Simulation summary

compound; space group; case; functional; remark; result; measured
2H-TaS2; -; P = 1.5 GPa; PBE+D3(BJ); -; lowest optical phonon at the zone centre (negative if imaginary) 22.64 cm⁻¹; -
Zr2TlC MAX phase; -; +1.5% (11-20) biaxial strain; PET-OMAD-S (machine-learned potential); -; volume 18.4 Å³/atom; -
rock-salt SiC; -; -; r2SCAN meta-GGA; doubtful: it includes the strain energy of another functional's geometry; formation energy 0.48 eV/atom; SiC (cubic, beta, F-43m): formation enthalpy -65.3 kJ/mol (298.15 K)
NbAg3; Pm-3m, No. 221; -; DFT (PBE); without LO-TO splitting; highest zone-center phonon 136 cm-1; -
GaSe; -; sheet; revTPSS; doubtful; hole mass (harmonic mean over directions) 3.048 m_e; -
Sr2NbTiO6; P4/mmm, No. 123; under uniaxial strain of +2% in the [001] direction, other dimensions fixed; optB86b-vdW; -; computed band gap 0.00 eV; -
BiSb3Se3Te3; -; nanosheet; HSE06@PBE; -; computed smallest direct gap 1.308 eV; -
GeP; -; nanosheet, ε_biax = +1% in plane; DFT-LDA; -; ionization potential 5.81 eV; -
zinc-blende SiGe; F-43m, No. 216; -1.6% (110) biaxial strain; GW (G0W0@PBE); -; computed band gap 0.77 eV; Si0.5Ge0.5 (alloy, amorphous): optical gap 1.43 eV (film, hydrogenated a-Si,Ge:H, about 50 at.% Ge, magnetron sputtered, Tauc plot)
HfO2; I4/m, No. 87; -; HSE03; -; computed band gap 5.32 eV; HfO2 (phase not stated): band gap 6.0 eV (gate oxide)
WMoS2Se2; P3m1, No. 156; P = 2 GPa; PBE+D3(BJ); -; hole mass (harmonic mean over directions) 0.714 m_e; -
AgNi3In2; P-6m2, No. 187; -; DFT (PBEsol); -; "density 8.739 g/cm³; mean distance to the nearest neighbour 2.567 Å; lattice constant a 5.106 Å; lattice constant c 4.323 Å; mean distance from the Ag site to its 9 nearest neighbours 2.724 Å"; -
YSi2VO8; I-4m2; on the lattice of InSi2VO8; RPBE; doubtful; electron effective mass 2.74 m_e; -
V2RuFe; P4/mmm, No. 123; -0.8% (100) biaxial strain; LAK; doubtful; magnetic moment 0.24 μB/atom; -
CaSrNF; R3m, No. 160; +0.5% (0001) biaxial strain; r2SCAN meta-GGA; -; "energy relative to the unstrained cell 0.317 meV/atom; mean in-plane stress, positive in tension 0.764 GPa"; -
HfGe3O8; Amm2, No. 38; -; SevenNet-l3i5 (machine-learned potential); -; formation energy -1.90 eV/atom; -